Calculated properties

| Formula | System | Method | Remark | Shortest distance from the molecule's Cu to an inhibitor's H [Å] | Height of the precursor's Cu above the undisturbed layer's top heavy atom [Å] | Net Bader charge of the adsorbed molecule [e] |
|---|---|---|---|---|---|---|
| OH-terminated amorphous SiO2 (4.1 OH nm⁻²) | bis(hexafluoroacetylacetonato)copper adsorbed on a full inhibitor layer of (dimethylamino)trimethylsilane (bound by SiMe3(NMe2) + H* → SiC3H9* + C2H7N; 2.8 per nm²), less one molecule per cell,, simulation cell cross-section 1.45 nm² | r2SCAN+rVV10 | one patch of a glass that a learned potential made; the slab has a lower form | 2.55 | 1.8 | -0.06 |